First-principles data

- LuPtP (P-6m2, no. 187), DFT-r2SCAN optimised crystal structure: r2SCAN meta-GGA (remark: the lattice has imaginary phonons at 295 K in one or more functionals) specific Sharvin conductance, (0001) plane 0.460 ×10¹⁵ S/m², specific Sharvin conductance, (10-10) plane 0.412 ×10¹⁵ S/m², specific Sharvin conductance, (11-20) plane 0.410 ×10¹⁵ S/m², specific Sharvin conductance, (10-11) plane 0.484 ×10¹⁵ S/m²
- a-GaZnO (Ga:Zn = 1:2), Ga atom (bonded to 4 O; 3.87 Å from the defect) at an O vacancy (charge +2; the missing O was bonded to 2 Ga and 2 Zn; nearest metals Ga at 2.1 Å, Zn at 2.4 Å, Zn at 2.8 Å, Ga at 3.0 Å and Zn at 3.4 Å): r2SCAN meta-GGA (remark: not checked against measurements; a learned potential made the glass; includes a lasting rearrangement of the glass; without the cell's charged background, about 0.2 eV higher per unit of positive charge; with the core hole its sign may differ) Ga 1s XPS binding energy shift (initial-state approximation) referenced to the mean of all Ga sites in the defect-free film 0.15 eV, initial-state chemical shift of the Ga 1s XPS binding energy from the same atom's defect-free value 0.05 eV
- monoclinic HfO2(010) between W(110) electrodes with 5.6 more O per nm², added O atom (bonded to 1 Hf at 2.00 Å and 2 W at 2.03 to 2.09 Å; 1.5 Å into the monoclinic HfO2(010) from the electrode's outer plane) at interstitial O (1.5 Å into the monoclinic HfO2(010) from the electrode's outer plane) in a stack: r2SCAN meta-GGA (remark: one small model of the interface) net atomic charge of O from Bader analysis of the ground state -1.22 e, core-hole-induced increase in on-site electron occupation for bands within about 1 eV of EF -0.06
- NiAl(110) (clean surface), Al atom (bonded to C and 2 Cl, and to Ni of the surface) of intact adsorbed AlMeCl2, coverage = 1.08/nm2: PBEsol ΔSCF on r²SCAN+rVV10 geometries (remark: its lab check passed, but had no case like this) Al 2p3/2 BE shift from the substrate signal 0.80 eV
- amorphous HfO2 with 6.7 OH per nm², after adsorbing 3.3 HF per nm², 1.20 nm² cell: r²SCAN+rVV10 (remark: a rebuilt layer, which a real surface needn't reach; one patch of a glass that a learned potential made) q_Hf from Bader analysis before modification, averaged over surface Hf that will bond to 1 added F 2.71 e, avg. Bader partial charge, surface Hf carrying 1 added F, after modification 2.73 e, avg. Hf-O back bond length, surface before modification, intact bonds, surface Hf with 1 added F 2.116 angstrom, post-modification average Hf–O back-bond distance (unbroken bonds) at surface Hf sites with 1 added F 2.100 angstrom
- TiN(111), with a full layer of O in the places of the next N, and H on one O in three, reaction O-H* + Ru(EtCp)2 → O-Ru(EtCp)* + EtCpH (Ru(EtCp)2 = bis(ethylcyclopentadienyl)ruthenium) at a full inhibitor layer of trimethoxy(propyl)silane (bound by Si(nPr)(OMe)3 + H* → SiC5H13O2* + CH4O; 1.8 per nm²), 1.62 nm² cell: rev-vdW-DF2//r²SCAN+rVV10 (remark: not checked against measurements) reaction energy from the separated reactants to the separated products 1.86 eV
- amorphous Si3N4 with 4.3 NH2 and 4.3 NH per nm², carrying the product of N-H* + Ru(C6H6)(chd) → N-Ru(C6H6)(chd·H)*, H2 adsorbed, 1.16 nm² cell, gas at 10 Pa: transition-state theory on optB88-vdW//r²SCAN+rVV10 (remark: not checked against measurements; one patch of a glass that a learned potential made; the precursor's own reaction is doubtful; the slab has a lower form) log10 θeq of the intact molecule at 250 °C, neglecting reactions -7.0
- ReO₂ + NH₂ dissociation channel of the isolated ReO₂(NH₂) molecule: r²SCAN-D4//ωB97X-D3(BJ) (remark: not checked against measurements) dissociation energy at 0 K 4.58 eV